{"compound": "CrSeI", "space_group": "F-43m", "method": "HSE06 hybrid DFT", "calculated bandgap energy [eV]": 1.44}
{"compound": "orthorhombic AlPtSi", "space_group": "Pnma", "method": "r2SCAN meta-GGA", "energy above the lowest-energy combination of other phases [meV atom⁻¹]": 5, "Fermi-level density of states [per eV per atom]": 0.29}
{"compound": "triclinic B3Ca3La2O12Y", "space_group": "P1", "method": "r2SCAN meta-GGA", "E_form [eV/atom]": -3.31}
{"compound": "MgPdP", "space_group": "F-43m", "method": "r²SCAN, from the optical spectrum", "intraband plasma frequency [eV]": 6.02}
{"compound": "orthorhombic BCaIr", "space_group": "Cmce", "method": "DFT (PBE)", "E_form [eV/atom]": -0.54}
{"compound": "rhombohedral ordered Hf0.5Zr0.5OSe", "space_group": "R3", "method": "r2SCAN meta-GGA", "E_form [eV/atom]": -2.62}
{"compound": "rhombohedral CF2OTh2", "space_group": "R3m", "method": "HSE06 hybrid DFT", "E_form [eV/atom]": -2.97}
{"compound": "LuScW2N6", "space_group": "Cm", "method": "r²SCAN, of the electrons alone, at long wavelengths", "double refraction": 0.422, "real part of the refractive index": 3.394}